Computed values

| formula | symmetry | case | functional | result |
|---|---|---|---|---|
| Li2O4SiSr | P3_121, no. 152 | under +1.12% shear between [11-20] and [1-100] | GGA-PBEsol | ΔE vs. the undeformed cell 0.246 meV per atom; shear stress 0.623 GPa |
| wurtzite InN | - | ε_biax = +1% in the (0001) plane | GFN1-xTB (tight binding) | ΔE vs. the undeformed cell 1.436 meV per atom; average in-plane normal stress (+ tensile, − compressive) 1.298 GPa |
| MnNiP | P-62m, no. 189 | ε_biax = -1.6% in the (11-20) plane | PET-OMat-S (machine-learned potential) | ΔE vs. the undeformed cell 4.706 meV per atom; average in-plane normal stress (+ tensile, − compressive) -4.272 GPa |
| S2Se2SnZr | - | sheet, biaxial strain ε∥ = -1.2% | SevenNet-l3i5 (machine-learned potential) | ΔE vs. the undeformed cell 2.518 meV per atom; mean in-plane stress (σxx + σyy)/2 (negative in compression) -0.848 N/m |